First-principles data

Compound & Case & Theory & Remark & Distance of closest approach (at 1 eV) [Å] & Distance of closest approach (at 3 eV) [Å] & Distance of closest approach (at 10 eV) [Å] & Distance of closest approach (at 30 eV) [Å] & Distance of closest approach (at 100 eV) [Å] \\
\hline
an isolated pair of neutral Ta and Pt atoms & lowest electronic state found, head-on collision, by centre-of-mass energy & scalar-relativistic Hartree-Fock & not checked against measurements; lacks spin-orbit coupling, which matters here & 1.946 & 1.846 & 1.674 & 1.467 & 1.220 \\